We ran DFT-r2SCAN on ilmenite-type sodium niobium oxide and found that its frequency of the highest optical mode at q = 0 neglecting LO–TO splitting is 795 1/cm, its phonon frequency ω of the strongest Raman-active mode with 120 < ω < 400 cm⁻¹ is 286 1/cm, its differential Raman cross-section per unit volume of the most intense peak between 120 and 400 cm⁻¹ is 92.7 10⁻⁹ per cm and steradian, its total Raman scattering efficiency in the 120–400 cm⁻¹ range (excluding LO modes) is 283.9 10⁻⁹ per cm and steradian and its peak area of the strongest Raman mode in the 120–400 cm⁻¹ region normalized to the area of the entire spectrum is 10 %.

When rhombohedral CdZr(BO3)2 (space group R-3, rhombohedral) is calculated with DFT-r2SCAN, the high-frequency dielectric constant ε_∞ (r2SCAN) is 3.63.

When hexagonal Sr2Mn2CuAs3 (space group P6_3/mmc, hexagonal) is calculated with DFT-HSE06, the calculated band gap is 0.75 eV.

We ran r2SCAN+rVV10 on trigonal Mn2SnS3 (space group P-3m1, trigonal) and found that its CBM effective mass is 1.15 m_e.

When cubic Sr2CoH6 (space group Fm-3m, cubic) is calculated with DFT-r2SCAN, the E_form is -0.57 eV per atom.

When cubic PtZnGe (space group F-43m, cubic) is calculated with isotropic Eliashberg theory in PBEsol, the isotropic Eliashberg T_c is 4.8 K.

When tetragonal SrPtSe2 (space group P4/mbm, tetragonal) is calculated with DFT-HSE06, the calculated smallest direct gap is 2.22 eV.

When monoclinic RuIrSb2 (space group P2_1/m, monoclinic) is calculated with r2SCAN+rVV10, the density is 12.05 g/cc, the energy relative to competing phases is 88 meV atom⁻¹, the cohesive energy is 5.20 eV per atom and the density of states at the Fermi energy is 0.20 per eV per atom.

When hexagonal SrFe2Al6Si3 (space group P6/mmm, hexagonal) is calculated with DFT-r2SCAN, the E_form is -0.29 eV per atom.

When trigonal TbPd2P2 (space group P-3m1, trigonal) is calculated with DFT-r2SCAN, the volume per atom is 17.9 Å³/atom.

When Ag2GaTe2Br (space group I-4m2) (element: Ag) is calculated with a learned potential, harmonic, on a structure that the potential relaxed and DFT didn't, the minimum optical mode frequency at Γ from a machine-learning force field (MLFF, imaginary modes negative) is 23 1/cm, the highest zone-centre mode wavenumber from an ML force field neglecting LO/TO splitting is 239 1/cm, the lowest phonon frequency at cell-doubling wavevectors from a machine-learning potential (negative if imaginary) is 14 1/cm, the wavenumber of the largest imaginary mode from a machine-learned force field (written as negative, 0 if absent) is 0 1/cm, the highest phonon wavenumber calculated with a machine-learning force field is 244 1/cm and the first moment of the normalised phonon DOS from a machine-learned potential is 108 1/cm.

We ran DFT-r2SCAN on cubic CsKHfCl6 (space group F-43m, cubic) and found that its calculated band gap is 4.60 eV.